When 4H-SiC:Cd (P63mc, [Cd] = 1.3×10²¹ cm⁻³, 2.78% of C sites) (periodic supercell, dopant charge state q = 0, h site next to 4 Si, undoped r2SCAN cell parameters, site point group 3m, SOC not included) is calculated with TASK on r2SCAN geometries (remark: not checked against measurements; another form is close in energy, and other methods may prefer it), the calculated mean energy of the lowest impurity band in the gap (above the valence band edge) is 1.80 eV, the calculated bottom of the lowest impurity band in the gap (above the valence band edge) is 1.66 eV, the calculated top of the lowest impurity band in the gap (above the valence band edge) is 1.87 eV, the filling of the lowest impurity band in the gap is 100 %, the share on Cd of the lowest impurity band in the gap is 30 % and the share on Cd's neighbors of the lowest impurity band in the gap is 28 %.